First-principles data

KNa2HS2 in No. 186 was studied in r2SCAN meta-GGA, where its ρ equals 1.79 g/cm^3, its decomposition energy ΔE_d (compound minus competing phases) equals 47 meV/atom and its cohesive energy equals 2.92 eV atom⁻¹. Within optB86b-vdW, InOCl in No. 59 is found to have a ρ of 4.66 g/cm^3 and a decomposition energy ΔE_d (compound minus competing phases) of -4 meV/atom. When it is measured, the density is 4.64 g/cm³. Within r2SCAN meta-GGA, KTbGeS4 in P21 is found to have a ρ of 3.69 g/cm^3 and a decomposition energy ΔE_d (compound minus competing phases) of -25 meV/atom. Within r2SCAN meta-GGA, RaPdTl in No. 189 is found to have a ρ of 10.00 g/cm^3, a decomposition energy ΔE_d (compound minus competing phases) of 20 meV/atom, a cohesive energy of 3.00 eV atom⁻¹ and a DOS(E_F) of 0.58 per eV per atom. α-NbO(PO4) was studied in r2SCAN meta-GGA, where its ρ equals 4.00 g/cm^3, its decomposition energy ΔE_d (compound minus competing phases) equals -37 meV/atom and its cohesive energy equals 6.12 eV atom⁻¹. Cs4Pd3Se2Br6 in No. 12 was studied in r2SCAN+rVV10, where its ρ equals 4.76 g/cm^3, its decomposition energy ΔE_d (compound minus competing phases) equals 96 meV/atom and its cohesive energy equals 3.25 eV atom⁻¹. ZrHCl in No. 166 was studied in r2SCAN meta-GGA, where its ρ equals 4.49 g/cm^3, its decomposition energy ΔE_d (compound minus competing phases) equals 54 meV/atom, its cohesive energy equals 4.34 eV atom⁻¹ and its DOS(E_F) equals 0.29 per eV per atom. TbFe2B2 in I4/mmm was studied in r2SCAN meta-GGA, where its ρ equals 8.09 g/cm^3, its decomposition energy ΔE_d (compound minus competing phases) equals 37 meV/atom and its DOS(E_F) equals 0.34 per eV per atom. Within r2SCAN meta-GGA, Sr3Be2P2F4 in No. 139 is found to have a ρ of 3.88 g/cm^3 and a cohesive energy of 4.81 eV atom⁻¹. Within r2SCAN meta-GGA, LaPt2Al2 in No. 139 is found to have a ρ of 9.82 g/cm^3 and a DOS(E_F) of 0.647 per eV per atom. D022 NbPd3 was studied in r2SCAN meta-GGA, where its ρ equals 11.21 g/cm^3, its decomposition energy ΔE_d (compound minus competing phases) equals -41 meV/atom, its cohesive energy equals 5.12 eV atom⁻¹ and its DOS(E_F) equals 0.46 per eV per atom. Within r2SCAN+rVV10, CaAlGe in No. 187 is found to have a ρ of 3.42 g/cm^3, a decomposition energy ΔE_d (compound minus competing phases) of 44 meV/atom, a cohesive energy of 3.87 eV atom⁻¹ and a DOS(E_F) of 0.33 per eV per atom. Within DFT (PBEsol), MgRh4Ir4 in I4/mmm is found to have a ρ of 15.83 g/cm^3 and a DOS(E_F) of 1.20 per eV per atom. Ge3Ir2Te3 in No. 148 was studied in r2SCAN+D4, where its ρ equals 9.03 g/cm^3. Within r2SCAN+rVV10, NaGaPb2 in No. 20 is found to have a ρ of 7.19 g/cm^3, a decomposition energy ΔE_d (compound minus competing phases) of 89 meV/atom, a cohesive energy of 2.67 eV atom⁻¹ and a DOS(E_F) of 0.07 per eV per atom. Within r2SCAN+U, Li2FeVO4 in No. 1 is found to have a ρ of 4.33 g/cm^3 and a decomposition energy ΔE_d (compound minus competing phases) of 29 meV/atom. Y2Tl3O2 in No. 123 was studied in r2SCAN+rVV10, where its ρ equals 8.81 g/cm^3, its decomposition energy ΔE_d (compound minus competing phases) equals 50 meV/atom, its cohesive energy equals 5.01 eV atom⁻¹ and its DOS(E_F) equals 0.27 per eV per atom. Within r2SCAN+rVV10, Li4RhH4 in No. 87 is found to have a ρ of 2.84 g/cm^3, a decomposition energy ΔE_d (compound minus competing phases) of -12 meV/atom, a cohesive energy of 2.86 eV atom⁻¹ and a DOS(E_F) of 0.13 per eV per atom. Measurements on Li4RhH4 (I4/m) find a density of 2.707 g/cm³ (tetragonal, single crystal, single-crystal X-ray diffraction). Y2SiBr2 in No. 164 was studied in r2SCAN+rVV10, where its ρ equals 4.24 g/cm^3 and its cohesive energy equals 4.90 eV atom⁻¹. CaMg2Ag in No. 63 was studied in DFT (PBEsol), where its ρ equals 3.39 g/cm^3 and its DOS(E_F) equals 0.54 per eV per atom. Within r2SCAN+rVV10, Pb2HgI6 in No. 2 is found to have a ρ of 6.11 g/cm^3, a decomposition energy ΔE_d (compound minus competing phases) of 16 meV/atom and a cohesive energy of 2.32 eV atom⁻¹. CsNaHfF6 in F-43m was studied in r2SCAN+rVV10, where its ρ equals 4.55 g/cm^3, its decomposition energy ΔE_d (compound minus competing phases) equals 47 meV/atom and its cohesive energy equals 5.23 eV atom⁻¹. Ga2S3 in No. 59 was studied in r2SCAN+rVV10, where its ρ equals 3.50 g/cm^3, its decomposition energy ΔE_d (compound minus competing phases) equals 47 meV/atom and its cohesive energy equals 3.83 eV atom⁻¹. In the lab, Ga2S3 (Cc) shows a cohesive energy of 3.92 eV per atom (heats of formation). In the lab, Ga2S3 (monoclinic, Cc) shows a density of 3.7 g/cm³ (298 K). CeThO4 in No. 123 was studied in r2SCAN meta-GGA, where its ρ equals 8.60 g/cm^3, its decomposition energy ΔE_d (compound minus competing phases) equals 9 meV/atom and its cohesive energy equals 7.49 eV atom⁻¹. Within r2SCAN meta-GGA, Mg2CoH5 in No. 107 is found to have a ρ of 2.92 g/cm^3, a decomposition energy ΔE_d (compound minus competing phases) of 12 meV/atom and a cohesive energy of 2.77 eV atom⁻¹. Experimentally, Mg2CoH5 (P4/nmm) has a density of 2.82 g/cm³. Within r2SCAN+rVV10, CaSnTe2 in No. 123 is found to have a ρ of 5.36 g/cm^3, a decomposition energy ΔE_d (compound minus competing phases) of 11 meV/atom and a cohesive energy of 3.77 eV atom⁻¹. Within r2SCAN meta-GGA, WC-type MoP is found to have a ρ of 7.31 g/cm^3, a decomposition energy ΔE_d (compound minus competing phases) of -132 meV/atom, a cohesive energy of 5.22 eV atom⁻¹ and a DOS(E_F) of 0.37 per eV per atom. When it is measured, the density is 7.2 g/cm³ (X-ray). Zr3Zn in No. 221 was studied in r2SCAN meta-GGA, where its ρ equals 6.88 g/cm^3, its decomposition energy ΔE_d (compound minus competing phases) equals 36 meV/atom and its DOS(E_F) equals 0.75 per eV per atom. Li3Fe2O5 in C2/m was studied in r2SCAN meta-GGA, where its ρ equals 4.16 g/cm^3 and its cohesive energy equals 4.72 eV atom⁻¹. Within r2SCAN+rVV10, CsCrI3 in No. 15 is found to have a ρ of 4.85 g/cm^3, a decomposition energy ΔE_d (compound minus competing phases) of -6 meV/atom and a cohesive energy of 2.87 eV atom⁻¹. Within r2SCAN meta-GGA, Ca7Mg5Te4O24 in R3 is found to have a ρ of 4.62 g/cm^3, a decomposition energy ΔE_d (compound minus competing phases) of 37 meV/atom and a cohesive energy of 5.00 eV atom⁻¹. Within r2SCAN+rVV10, Ag2GeS3 in No. 36 is found to have a ρ of 4.85 g/cm^3, a decomposition energy ΔE_d (compound minus competing phases) of 7 meV/atom and a cohesive energy of 3.55 eV atom⁻¹. Measurements on it find a density of 4.828 g/cm³ (orthorhombic, calculated from lattice parameters, X-ray).